Computed values

MgPbZnSe₃ (space group P6₃mc, #186), at 6 GPa; TASK; mean electron mass: 0.63 electron masses
Al₇N₂P₂Sb₃ (space group R3m, #160); r2SCAN meta-GGA; volume: 20.9 Å³ per atom